Simulation summary

formula & space group & system & functional & remark & room-temperature resistivity [uOhm cm] & lab value \\
\hline
Cd-Y compound Cd2Y & #227 & fixed Mg2Y cell & r²SCAN & - & 49 & - \\
zirconium palladium germanide (ZrPdGe) & #186 & - & GGA-PBEsol & - & 54 & - \\
tantalum zirconium nitride (Ta2ZrN3) & #194 & fixed Ta2NbN3 cell & r²SCAN & - & 25 & - \\
Mg2HfRh4In & P4/mmm & - & GGA-PBEsol & - & 6 & - \\
Ti4BN3 & #221 & - & r²SCAN & - & 26 & - \\
hcp Mg & P63/mmc & -3.6% uniaxial strain along [11-20] & r²SCAN & - & 4 & unstrained Mg (HCP, P63/mmc): resistivity 4.5 μΩ cm (298 K) \\
Nb4SnC2P & #187 & fixed Nb4GaC2P cell & r²SCAN & - & 24 & - \\
TaHfVN3 & P-6 & - & GGA-PBEsol & - & 43 & - \\
gold indium telluride (AuInTe2) & #160 & - & GGA-PBEsol & doubtful & 114 & - \\
scandium aluminum germanide (Sc3Al4Ge2) & #189 & - & r²SCAN & - & 76 & - \\
Ru-Au compound RuAu3 & #221 & fixed RuPt3 cell & r²SCAN & - & 19 & - \\
Zr4CN3 & #38 & fixed Nb4CN3 cell & r²SCAN & - & 42 & - \\